First-principles data

Compound & Space group & Method & Remark & Result \\
\hline
Li5AuO2Te & P4/mmm & HSEsol & - & calculated band gap E$_{g}$ 1.80 eV \\
Cl$_{6}$InSeTl & I$\bar{4}$ & MACE-MPA-0 (machine-learned potential) & - & average volume per atom 29.8 Å3/atom \\
CHfNZr & Pmn2$_{1}$ & HSE06 hybrid DFT & doubtful: it includes the strain energy of another functional's geometry & E$_{form}$ -1.02 eV atom⁻¹ \\
BaN$_{3}$Ta & Cmcm & DFT (PBEsol) & - & average volume per atom 17.4 Å3/atom \\